* LaBiAl2O6 (R3): at 0 K, r2SCAN largest clamped Pockels coefficient r 13.24 pm/V, clamped n³r in the best direction 149.0 pm/V, largest clamped n³r over the permittivity along the field 3.38 pm/V